Calculated properties

1. tetragonal Li8AuCu (No. 88), biaxially strained by +1% in the (001) plane: optPBE-vdW density of states within about 0.4 eV of the Fermi energy 0.376 states/eV per atom
2. tetragonal Ag6Ir (No. 139): DFT-PBEsol density of states within about 0.2 eV of the Fermi energy 0.594 states/eV per atom
3. orthorhombic Pd3ZrSi5 (No. 44): DFT-r2SCAN E_form -0.28 eV/atom
4. trigonal TlHgRbCl6 (No. 149): BLYP Hill-averaged shear modulus G_H 4.10 GPa, Hill-averaged Young's modulus 11.11 GPa, elastic stiffness constant C11 25.93 GPa, elastic stiffness constant C12 16.03 GPa, elastic stiffness constant C13 7.96 GPa
5. trigonal Pb3SSe2 (No. 164), biaxially strained by -0.75% in the (0001) plane: PBEsol0 calculated bandgap energy 1.07 eV
6. tetragonal Nb2TiC2 (No. 127): PET-OMat-S (machine-learned potential) lowest zone-centre optic mode frequency (negative when imaginary) 129.3 1/cm
7. orthorhombic barium cuprate (No. 65), +0.8% [010] uniaxial strain: PET-MAD-S 1.6 (machine-learned potential) V/N 15.4 Å³/atom
8. rhombohedral NiInF6 (No. 148), non-spin-polarized: DFT (LDA) (remark: doubtful: it includes the strain energy of another functional's geometry) relative energy E_rel (FM-initialized state taken as zero) 162.2 meV per Ni atom
9. Cd3SiS2F6 (P-3m1): HSE06+D3 mass per unit volume 4.330 g/cm3, mean nearest-neighbour distance 1.984 Å, a-axis length 7.398 Å, unit-cell parameter c 4.396 Å, mean Cd-site bond distance (CN = 2) 2.383 Å
10. triclinic Ag2MgSiTe3S (No. 1): DFT-HSE06 calculated minimum vertical band gap 2.014 eV
11. tetragonal MgGdAsO (No. 129): DFT-HSE06 calculated bandgap energy 1.67 eV
12. orthorhombic C10H6As4O4 (No. 69): MACE-MPA-0 (machine-learned potential) (remark: doubtful: it includes the strain energy of another functional's geometry) E_form -0.18 eV/atom